[vdW-DF2] Ti(NEtMe)4 adsorbed on bare Cu(111), molecular adsorption, coverage 0.67 nm⁻² (remark: the same calculation in r2SCAN+rVV10 missed its lab check): adsorption energy, defined as E(adsorbate/surface) − E(surface) − E(free adsorbate) = -0.86 eV
[B2GP-PLYP-D3(BJ)//ωB97X-D3(BJ)] the gas-phase dissociative ionization e⁻ + Ir(OAc) → Ir + OAc⁺ (rearranged) + 2 e⁻ (remark: not checked against measurements; a ground state's spin is unsure): thermochemical reaction threshold ΔE(0 K) = 10.68 eV
[HSE06-D3(BJ)//r²SCAN+rVV10] InF3 (01-12), reaction In* + F* + HNMe2(g) → In(NMe2)* + HF(g) at a top In atom (originally bonded to 6 F), cell area 1.17 nm² (remark: not checked against measurements): reaction energy of ligand uptake = 0.21 eV
[transition-state theory on rev-vdW-DF2//r²SCAN+rVV10] hydroxylated monoclinic ZrO2(-111), with 4.5 bridging OH per nm², tricarbonyl(trimethylenemethane)ruthenium adsorbed, 1.33 nm² cell, gas at 10 Pa (remark: not checked against measurements): log10 θeq of the intact molecule at 250 °C, neglecting reactions = -8.7
[harmonic transition-state theory on optB88-vdW//rev-vdW-DF2] the reaction SiN(C(CH3)(NCH(CH3)2))(CH(CH3)2)* → iPr-amd* + Si* on Si-terminated NiSi2(111), iPr-amd: N,N'-diisopropylacetamidinate (remark: the same calculation in rev-vdW-DF2 missed its lab check on barriers): log₁₀ of the forward rate constant kf (s⁻¹) at 200 °C = 5.3, log₁₀ of the forward rate constant kf (s⁻¹) at 300 °C = 6.8, log₁₀ of the forward rate constant kf (s⁻¹) at 400 °C = 7.8, lg(k_rev/s⁻¹) at 300 °C, site-normalised, unit coverages = 3.0
[r²SCAN] RuAl intermetallic (Pm-3m, cubic), freestanding 0.42 nm (110) film, 2 ML, T = 300 K, I ∥ [001] (remark: not checked against measurements): ballistic Landauer conductance per width = 5.06 G₀/nm, area-specific ballistic conductance G_bal/A = 0.930 ×10¹⁵ S/m², Sharvin conductance per unit area relative to the bulk value = 0.734, conductivity ratio σ/σ_bulk assuming equal, constant relaxation times = 0.503
[DD-r²SCAN] monoclinic HfO2 (P21/c, monoclinic), Os-for-Hf substitution, lowest-energy structure taken separately for each charge (remark: the supercell may bias an open shell's anisotropy; not checked against measurements): lowest principal elastic dipole moment at charge 0 (positive sign: defect expands the lattice) = -8.8 eV, median of the three elastic dipole tensor eigenvalues for the defect with charge 0 (positive when the crystal tends to expand) = -0.6 eV, maximum eigenvalue of the elastic dipole tensor Pij for q = 0 (positive = expansive) = 3.2 eV
[scalar-relativistic r²SCAN] isolated neutral Ge–Ge atom pair, lowest-lying electronic state obtained: ΔE from the lowest to the next-lowest electronic configuration found at R = 0.25 Å = 0.96 eV, ΔE from the lowest to the next-lowest electronic configuration found at R = 0.45 Å = 0.40 eV, ΔE from the lowest to the next-lowest electronic configuration found at R = 0.5 Å = 0.10 eV, ΔE from the lowest to the next-lowest electronic configuration found at R = 0.6 Å = 0.93 eV, ΔE from the lowest to the next-lowest electronic configuration found at R = 1.6 Å = 0.88 eV, ΔE from the lowest to the next-lowest electronic configuration found at R = 1.8 Å = 0.06 eV
[r²SCAN] monoclinic (P21/c) Hf0.5Zr0.5O2 with Sc on 6.25% of the cation sites and compensating vacancies on 1.56% of the O sites, clamped to the polar phase's (111) plane at +3% biaxial strain, in its own lowest orientation, one quasi-random Hf15Zr15Sc2O63 cell (remark: not checked against measurements): calculated E_gap (counting any defect levels) = 4.14 eV
[r²SCAN+rVV10] bare amorphous InGaZnO4, etch step Cl2(g) → Cl (on 1 O) + Cl (on 1 Zn) (Cl2 breaking its Cl-Cl bond), 1.16 nm² cell (remark: not checked against measurements; one patch of a glass that a learned potential made): reactant adsorption energy (negative if bound) = -0.72 eV, product energy relative to the separated reactants = -1.28 eV
[RPBE//rev-vdW-DF2] CFO(ads) → CO(ads) + F(ads) on the Mo(110) surface (remark: not checked against measurements): energy of reaction with all species adsorbed separately = -1.35 eV
[transition-state theory on rev-vdW-DF2//r²SCAN+rVV10] GaN(0001) with three OH and one H2O per four surface Ga atoms, reaction OH* + aniline → NHPh* + H2O, cell footprint 1.05 nm², gas pressure set to 10 Pa (remark: this method missed its lab check on sticking probabilities; other bonds change too; the polar slab has an unscreened field; the slab has a lower form): log10 of the net rate per site in s⁻¹ at 150 °C, ignoring competing reactions = -9.2, log10 of the net rate per site in s⁻¹ at 250 °C, ignoring competing reactions = -8.1, log10 of the net rate per site in s⁻¹ at 350 °C, ignoring competing reactions = -7.3, log10 of the net rate per site in s⁻¹ at 450 °C, ignoring competing reactions = -6.7
[HSE06] hafnon (HfSiO4), H interstitial next to the H interstitial, charge -1, spin 1/2, about C2 symmetry, nucleus: O with 1 Si at 1.63 Å and 2 Hf at 2.16 to 2.22 Å, 2.4 Å from the atom with the most spin, mean of 2 alike (remark: this charge is never the stable one): ¹⁷O principal hyperfine coupling constant (smallest in magnitude) = -18.9 MHz, ¹⁷O A-tensor eigenvalue of intermediate magnitude = -19.0 MHz, ¹⁷O principal hyperfine coupling constant (largest in magnitude) = -30.1 MHz, core-polarization contribution to the ¹⁷O isotropic hyperfine coupling constant = 2.49 MHz
[r²SCAN] Ge-substituted ZrO2 (monoclinic, P21/c) with a Ge cation fraction of 9.38%, zero stress, one Zr29Ge3O64 special quasirandom structure (SQS) (remark: not checked against measurements; the polar phase is strongly distorted): energy difference from the polar Pca2_1 phase, E − E(Pca2_1) = -37.5 meV per formula unit
[RPBE//r²SCAN+rVV10] fluorinated α-Al2O3(0001), with 15.3 F per nm², reaction Al* + 3 F* + PMe3(g) → Al vacancy + AlF3(PMe3)(g) at a top Al atom (originally bonded to 3 O and 3 F), 1.37 nm² cell (remark: not checked against measurements): total reaction energy per atom removed = 1.14 eV
[LAK on r²SCAN geometries] a-In–Ga–Zn–O with cation ratio In:Ga:Zn = 5:1:3, O atom (bonded to 2 In and 2 Zn at 1.91 to 2.27 Å), pristine structure from quench run 2 (remark: such values missed their lab check; a learned potential made the glass): ¹⁷O NMR quadrupolar coupling parameter C_Q = 1.95 MHz
[B2GP-PLYP-D3(BJ)//ωB97X-D3(BJ)] Cl⁻ + Ca channel in DEA to gaseous CaCl (remark: not checked against measurements): thermochemical reaction threshold ΔE(0 K) = 0.61 eV
[PBEsol] Co (P63/mmc, hexagonal), (0001) cleavage through a layer of substitutional Sb on Co sites, 4.78 Sb atoms/nm² (1 per 4 primitive surface cells), charge-neutral supercell, cleaved between atomic layers 1.98 Å apart: unrelaxed separation energy at an opening displacement of 0.25 Å = 0.355 J/m^2, unrelaxed separation energy at an opening displacement of 0.45 Å = 0.900 J/m^2, unrelaxed separation energy at an opening displacement of 0.49 Å = 1.018 J/m^2, unrelaxed separation energy at an opening displacement of 0.65 Å = 1.483 J/m^2, unrelaxed separation energy at an opening displacement of 0.9 Å = 2.138 J/m^2, unrelaxed separation energy at an opening displacement of 1.4 Å = 3.062 J/m^2
[harmonic transition-state theory on rev-vdW-DF2] reaction MoF5* + Si* → MoF4* + SiF* on Si-terminated hexagonal MoSi2(10-11) (remark: this method missed its lab check on barriers; the surface itself rearranges; further bonds break past the saddle): log10 of the forward rate coefficient in s⁻¹ per surface site at 200 °C, for unit coverages of the reactants = 3.7, log10 of the forward rate coefficient in s⁻¹ per surface site at 300 °C, for unit coverages of the reactants = 5.4, log10 of the forward rate coefficient in s⁻¹ per surface site at 400 °C, for unit coverages of the reactants = 6.6, lg(k_rev/s⁻¹) at 300 °C, site-normalised, unit coverages = -0.9
[r²SCAN+rVV10] Si2H6 on H-covered Ru(0001) (θ_H = 1 ML, fcc hollows), molecular adsorption, coverage 0.99 nm⁻²: surface distortion energy = 0.00 eV, deformation energy of the adsorbate = 0.05 eV, ΔE_int of the deformed adsorbate and slab = -0.37 eV, non-local van der Waals contribution to the adsorption energy = -0.28 eV
[transition-state theory on ωB97M(2)//PBE0-D3(BJ)] the gas-phase reaction Bi(OtBu)3 + H2O → Bi(OH)(OtBu)2 + tBuOH (remark: not checked against measurements; the barrier from the reactants' complex may be much higher): log10 of the rate per molecule in s⁻¹ at a co-reactant partial pressure of 100 Pa and 200 °C = -1.5, log10 of the rate per molecule in s⁻¹ at a co-reactant partial pressure of 100 Pa and 300 °C = -0.9, log10 of the rate per molecule in s⁻¹ at a co-reactant partial pressure of 100 Pa and 400 °C = -0.5
[HSE06-D3(BJ)//r²SCAN+rVV10] α-cristobalite SiO2(101) with 4.9 single silanols per nm², reaction Zr-O-H* + HfCl4 → Zr-O-HfCl3* + HCl (next cycle's ligand exchange; following O-H* + ZrCl4 → O-ZrCl3* + HCl and then O-ZrCl3* + H2O → O-ZrCl2(OH)* + HCl and then O-ZrCl2(OH)* + H2O → O-ZrCl(OH)2* + HCl and then O-ZrCl(OH)2* + H2O → O-Zr(OH)3* + HCl; the grafted Zr is bonded to one O and one OH of the surface), 1.63 nm² cell (remark: r2SCAN+rVV10 missed its lab check on barriers; a lower path may exist): activation barrier relative to the adsorbed state = 1.29 eV, ΔETS with reactants at infinite separation as reference = -0.81 eV, reverse activation barrier measured from the adsorbed final state = 0.04 eV, overall reaction barrier, maximum energy rise from any state to a subsequent state, including product desorption = 1.37 eV
[r²SCAN+rVV10] rock salt Al0.75Sc0.25N with Lu on 2.08% of the cation sites, stress-free, one quasi-random Al35Sc12LuN48 cell: ECN of N = 5.8, average bond length of N = 2.083 Å
[r²SCAN+rVV10] tetragonal polymorph of Hf0.5Zr0.5O2 (P42/nmc) with cerium replacing 18.8% of the host cations, zero stress, one Hf13Zr13Ce6O64 special quasirandom structure (SQS) (remark: the tetragonal cell is distorted, and is tetragonal only on average): mean BEC of Ce = 5.40 e, mean BEC of Hf = 5.36 e, mean BEC of Zr = 5.48 e, mean BEC of O = -2.71 e